DFT results

DFT (r2SCAN) gives ZrCuGa (P6$_{3}$/mmc) a heat of formation of -0.5 eV/atom. DFT (r2SCAN) predicts that MoIr$_{7}$ (Fm$\bar{3}$m) has a heat of formation of -0.1 eV/atom. DFT (PBEsol) gives Cu9S5 (R-3m) a heat of formation of -0.1 eV/atom. r2SCAN+rVV10 gives Mg$_{3}$O(OH)$_{4}$ (P$\bar{3}$m1) a heat of formation of -2.1 eV/atom.